Ti3C (space group Immm), (011) surface | r2SCAN meta-GGA | E_surf: 2.3 J/m2
ZnCuTe2 (100) surface (space group I-42d, #122) | r2SCAN+rVV10 | E_surf: 0.5 J/m2
VHfSi (112) surface (space group P4/nmm, #129) | r2SCAN meta-GGA | E_surf: 2.6 J/m2
MnMo2B2 (111) surface (space group P4/mbm, #127) | r2SCAN meta-GGA | E_surf: 3.4 J/m2
double perovskite YSr2SbO6 (001) surface | r2SCAN meta-GGA | E_surf: 1.2 J/m2
Ca2HgSb (space group Amm2), (001) surface | r2SCAN+rVV10 | E_surf: 0.6 J/m2
RuWTa2 (110) surface (space group Fm-3m, #225) | r2SCAN meta-GGA | E_surf: 3.1 J/m2
Ni2MgSi2 (104) surface (space group I4/mmm, #139), nonmagnetic calculation | r2SCAN meta-GGA | E_surf: 1.4 J/m2
CuCdP (space group F-43m), (311) surface | r2SCAN meta-GGA | E_surf: 0.3 J/m2
AsSe2 (111) surface (space group C2, #5) | r2SCAN+rVV10 (remark: may be polar) | E_surf: 0.4 J/m2
Na5Ca2Al(PO4)4 (space group Cc), (110) surface | r2SCAN meta-GGA | E_surf: 0.7 J/m2
C16H12N2ClF (112) surface (space group P-1, #2) | r2SCAN+rVV10 | E_surf: 0.1 J/m2
Mn3N (10-10) surface (space group P6_322, #182) | r2SCAN+rVV10 | E_surf: 1.8 J/m2
V3Si2O8 (10-1) surface (space group P2_1/c, #14) | r2SCAN meta-GGA | E_surf: 1.1 J/m2
RbK2Au3P2 (space group R-3m), (0001) surface | r2SCAN+rVV10 (remark: may be polar) | E_surf: 0.6 J/m2
Cu2InAlS4 (space group I-4), (100) surface | r2SCAN meta-GGA | E_surf: 1.1 J/m2